Computed values

- cubic CsPo2O6 in Fd-3m: r2SCAN principal EFG component Vzz at the Cs site 0.00 ×10²¹ V/m², principal EFG component Vzz at the Po site -10.6 ×10²¹ V/m², EFG asymmetry parameter η at the Po site 0.00, principal EFG component Vzz at the O site 15.5 ×10²¹ V/m², EFG asymmetry parameter η at the O site 0.39, magnitude of e²qQ/h at the O site 9.60 MHz
- trigonal ordered Sr0.5Ca0.5ZnIn in P-3m1: r2SCAN principal EFG component Vzz at the In site 15.5 ×10²¹ V/m², EFG asymmetry parameter η at the In site 0.00, magnitude of e²qQ/h at the In site 290 MHz, max. NQR freq. (In) 48.3 MHz
- orthorhombic Na2CuScF7 in Pnma: r2SCAN+U principal EFG component Vzz at the Cu site 24.2 ×10²¹ V/m², EFG asymmetry parameter η at the Cu site 0.79, magnitude of e²qQ/h at the Cu site 129 MHz, max. NQR freq. (Cu) 70.6 MHz, principal EFG component Vzz at the Sc site 3.17 ×10²¹ V/m², EFG asymmetry parameter η at the Sc site 0.62
- KPaS2 in R-3m: r2SCAN+rVV10 principal EFG component Vzz at the K site -1.88 ×10²¹ V/m², EFG asymmetry parameter η at the K site 0.04, magnitude of e²qQ/h at the K site 2.74 MHz, max. NQR freq. (K) 1.37 MHz, principal EFG component Vzz at the S site 0.30 ×10²¹ V/m², EFG asymmetry parameter η at the S site 0.89
- Er3Al5O12 garnet: r2SCAN principal EFG component Vzz at the O site 2.44 ×10²¹ V/m², EFG asymmetry parameter η at the O site 0.95, magnitude of e²qQ/h at the O site 1.51 MHz, max. NQR freq. (O) 0.403 MHz
- tetragonal Sr2Mg3AgSn4 in P-4m2: r2SCAN principal EFG component Vzz at the Sr site 2.85 ×10²¹ V/m², EFG asymmetry parameter η at the Sr site 0.04, magnitude of e²qQ/h at the Sr site 21.0 MHz, max. NQR freq. (Sr) 3.50 MHz, principal EFG component Vzz at the Ag site -1.04 ×10²¹ V/m², EFG asymmetry parameter η at the Ag site 0.00
- hexagonal La3FeGa3Ge2 in P-62m: r2SCAN principal EFG component Vzz at the La site 8.67 ×10²¹ V/m², EFG asymmetry parameter η at the La site 0.52, magnitude of e²qQ/h at the La site 43.2 MHz, max. NQR freq. (La) 9.00 MHz, principal EFG component Vzz at the Fe site -4.05 ×10²¹ V/m², EFG asymmetry parameter η at the Fe site 0.50
- tetragonal SrMgIn6 in P4/mmm: r2SCAN principal EFG component Vzz at the Sr site 2.74 ×10²¹ V/m², EFG asymmetry parameter η at the Sr site 0.00, magnitude of e²qQ/h at the Sr site 20.2 MHz, max. NQR freq. (Sr) 3.37 MHz, principal EFG component Vzz at the Mg site -0.77 ×10²¹ V/m², EFG asymmetry parameter η at the Mg site 0.00
- orthorhombic Gd2Ir2Cu in Immm: r2SCAN principal EFG component Vzz at the Gd site -13.2 ×10²¹ V/m², EFG asymmetry parameter η at the Gd site 0.89, magnitude of e²qQ/h at the Gd site 404 MHz, max. NQR freq. (Gd) 227 MHz, principal EFG component Vzz at the Cu site 6.45 ×10²¹ V/m², EFG asymmetry parameter η at the Cu site 0.20
- hexagonal La3PdGa3Ge2 in P-62m: r2SCAN principal EFG component Vzz at the La site 5.13 ×10²¹ V/m², EFG asymmetry parameter η at the La site 0.66, magnitude of e²qQ/h at the La site 25.6 MHz, max. NQR freq. (La) 5.23 MHz, principal EFG component Vzz at the Pd site -1.96 ×10²¹ V/m², EFG asymmetry parameter η at the Pd site 0.00
- Ra(BF4)Cl in Pmn21: r2SCAN principal EFG component Vzz at the Ra site -6.06 ×10²¹ V/m², EFG asymmetry parameter η at the Ra site 0.67, principal EFG component Vzz at the B site -0.18 ×10²¹ V/m², EFG asymmetry parameter η at the B site 0.54, magnitude of e²qQ/h at the B site 0.176 MHz, max. NQR freq. (B) 0.092 MHz
- rhombohedral ordered Na0.5Li0.5HgCl3 in R-3: r2SCAN+rVV10 principal EFG component Vzz at the Na site 0.103 ×10²¹ V/m², EFG asymmetry parameter η at the Na site 0.00, magnitude of e²qQ/h at the Na site 0.258 MHz, max. NQR freq. (Na) 0.129 MHz, principal EFG component Vzz at the Li site 0.00 ×10²¹ V/m², principal EFG component Vzz at the Cl site 16.2 ×10²¹ V/m²
- tetragonal V4Rh5As5 in I-4: r2SCAN principal EFG component Vzz at the V site 0.74 ×10²¹ V/m², EFG asymmetry parameter η at the V site 0.57, magnitude of e²qQ/h at the V site 0.936 MHz, max. NQR freq. (V) 0.194 MHz
- trigonal CoGeRuO6 in P-31c: r2SCAN+U principal EFG component Vzz at the Co site 9.38 ×10²¹ V/m², EFG asymmetry parameter η at the Co site 0.00, magnitude of e²qQ/h at the Co site 95.3 MHz, max. NQR freq. (Co) 20.4 MHz, principal EFG component Vzz at the Ge site 1.34 ×10²¹ V/m², EFG asymmetry parameter η at the Ge site 0.00
- trigonal ordered Cs0.5K0.5HgSb in P-3m1: r2SCAN+rVV10 principal EFG component Vzz at the Cs site -4.53 ×10²¹ V/m², EFG asymmetry parameter η at the Cs site 0.00, magnitude of e²qQ/h at the Cs site 0.376 MHz, max. NQR freq. (Cs) 0.081 MHz, principal EFG component Vzz at the K site -0.04 ×10²¹ V/m², EFG asymmetry parameter η at the K site 0.00
- monoclinic TlSr2PuBr8 in P2/m: r2SCAN+U principal EFG component Vzz at the Tl site 7.36 ×10²¹ V/m², EFG asymmetry parameter η at the Tl site 0.99, principal EFG component Vzz at the Sr site -2.27 ×10²¹ V/m², EFG asymmetry parameter η at the Sr site 0.74, magnitude of e²qQ/h at the Sr site 16.8 MHz, max. NQR freq. (Sr) 2.67 MHz
- BaMgGa in Pnma: r2SCAN principal EFG component Vzz at the Ba site 9.10 ×10²¹ V/m², EFG asymmetry parameter η at the Ba site 0.56, magnitude of e²qQ/h at the Ba site 51.9 MHz, max. NQR freq. (Ba) 27.3 MHz, principal EFG component Vzz at the Mg site -0.36 ×10²¹ V/m², EFG asymmetry parameter η at the Mg site 0.75
- rhombohedral C6PF15 in R-3: r2SCAN+rVV10 principal EFG component Vzz at the P site -14.4 ×10²¹ V/m², EFG asymmetry parameter η at the P site 0.00
- monoclinic NiSc2NpO8 in C2/m: r2SCAN+U principal EFG component Vzz at the Ni site 6.66 ×10²¹ V/m², EFG asymmetry parameter η at the Ni site 0.15, magnitude of e²qQ/h at the Ni site 26.1 MHz, max. NQR freq. (Ni) 13.1 MHz, principal EFG component Vzz at the Sc site -2.84 ×10²¹ V/m², EFG asymmetry parameter η at the Sc site 0.94
- orthorhombic BaGa2AlGe in Imm2: r2SCAN principal EFG component Vzz at the Ba site 3.35 ×10²¹ V/m², EFG asymmetry parameter η at the Ba site 0.42, magnitude of e²qQ/h at the Ba site 19.1 MHz, max. NQR freq. (Ba) 9.84 MHz, principal EFG component Vzz at the Al site -1.21 ×10²¹ V/m², EFG asymmetry parameter η at the Al site 0.42
- tetragonal ordered Zr2In0.5Ga0.5 in P4/mcc: r2SCAN principal EFG component Vzz at the Zr site 7.89 ×10²¹ V/m², EFG asymmetry parameter η at the Zr site 0.29, magnitude of e²qQ/h at the Zr site 33.6 MHz, max. NQR freq. (Zr) 9.91 MHz, principal EFG component Vzz at the In site 10.6 ×10²¹ V/m², EFG asymmetry parameter η at the In site 0.00
- monoclinic Ca3LaRh in C2/m: r2SCAN principal EFG component Vzz at the La site 14.2 ×10²¹ V/m², EFG asymmetry parameter η at the La site 0.45, magnitude of e²qQ/h at the La site 70.6 MHz, max. NQR freq. (La) 14.8 MHz, principal EFG component Vzz at the Rh site 15.1 ×10²¹ V/m², EFG asymmetry parameter η at the Rh site 0.60
- tetragonal LaHfSn in P4/nmm: r2SCAN principal EFG component Vzz at the La site -2.94 ×10²¹ V/m², EFG asymmetry parameter η at the La site 0.00, magnitude of e²qQ/h at the La site 14.7 MHz, max. NQR freq. (La) 3.14 MHz, principal EFG component Vzz at the Hf site -0.40 ×10²¹ V/m², EFG asymmetry parameter η at the Hf site 0.18
- hexagonal Gd3CoAl3Ge2 in P-62m: r2SCAN principal EFG component Vzz at the Gd site -3.45 ×10²¹ V/m², EFG asymmetry parameter η at the Gd site 0.52, magnitude of e²qQ/h at the Gd site 106 MHz, max. NQR freq. (Gd) 55.3 MHz, principal EFG component Vzz at the Co site 4.44 ×10²¹ V/m², EFG asymmetry parameter η at the Co site 0.00